* the reaction Mo(PhEt)* → Mo* + PhEt* on Mo(110), PhEt: ethylbenzene: rev-vdW-DF2 Mo-C bond length in the transition state (breaking bond) 3.21 Å, ν_imag of the transition state (magnitude, slab frozen) 50 1/cm, q_ads(TS), net Bader charge -1.13 e, ΔZPE‡ (forward) -0.01 eV